Calculated properties

DFT-HSE06 run on PbBi2S4 in R-3m, -1% biaxial strain in the (0001) plane finished: calculated band-gap energy = 1.39 eV